First-principles data

r²SCAN+rVV10 gives cubic perovskite CsEuCl3 an electrons per atom (filled shells, Cl 3p) of 5.5 and a band centre from the valence band top (filled shells, Cl 3p) of -5.50 eV.